Q: What does r²SCAN+rVV10 give for Cr<sub>2</sub>AcLaO<sub>6</sub> (No. 136)?
A: The theoretical energy band gap is 2.30 eV.

Task: estimate the DFT (r2SCAN) result for PuAsS (No. 129).
Answer: maximum local moment m<sub>max</sub> 4.70 μ_B, μ<sub>0M</sub> 0.00 T, abs((N_↑ − N_↓)/(N_↑ + N_↓)) at E<sub>F</sub> 0.0 % and magnetic energy difference ΔE = E<sub>other</sub> − E<sub>FM</sub> (lowest-energy other order) -15 meV per magnetic atom

Task: estimate the r²SCAN+rVV10 result for Hg<sub>3</sub>S<sub>2</sub> (No. 12).
Answer: formation energy -0.14 eV per atom

Q: What does DFT-PBE give for Gd3Nb2B10 (P6/mmm)?
A: The volumetric mass density is 7.78 g cm⁻³, the crystal binding energy relative to isolated atoms is 6.50 eV per atom and the Fermi-level density of states is 0.18 per eV per atom.

Task: estimate the r²SCAN+rVV10 result for TlHg2SbTe4 (R-3m).
Answer: magnetization M 0.00 Bohr magnetons per atom

Task: estimate the DFT (r2SCAN) result for FeMn<sub>3</sub>Sb<sub>4</sub> (No. 164).
Answer: theoretical energy band gap 0.00 eV

Q: What does r²SCAN+rVV10 give for TaI<sub>3</sub>Br (No. 8)?
A: The volumetric mass density is 6.14 g cm⁻³ and the crystal binding energy relative to isolated atoms is 3.50 eV per atom.

Experimentally, LiCl (Fm-3m) has a band gap of 9.33 eV and a density of 2.1 g/cm³ (given as relative density).
Task: estimate the r²SCAN0 result for LiCl (No. 194).
Answer: theoretical minimum direct energy gap 9.08 eV, volumetric mass density 2.13 g cm⁻³ and decomposition energy ΔE<sub>d</sub> (compound minus competing phases) 9 meV/atom

Task: estimate the DFT (r2SCAN) result for ZnCu<sub>2</sub>GeSe<sub>4</sub> (No. 112).
Answer: decomposition energy ΔE<sub>d</sub> (compound minus competing phases) 3 meV/atom and crystal binding energy relative to isolated atoms 3.35 eV per atom

Q: What does DFT-PBE give for MgLaGeH (No. 187)?
A: The magnetization M is 0.00 Bohr magnetons per atom.

Task: estimate the hybrid DFT (HSE06) result for TaTlO<sub>3</sub> (No. 221).
Answer: theoretical minimum direct energy gap 1.47 eV

Q: What does DFT-PBE give for CuLa<sub>2</sub>PO<sub>2</sub> (No. 194)?
A: The volumetric mass density is 6.20 g cm⁻³, the decomposition energy ΔE<sub>d</sub> (compound minus competing phases) is -53 meV/atom and the crystal binding energy relative to isolated atoms is 5.97 eV per atom.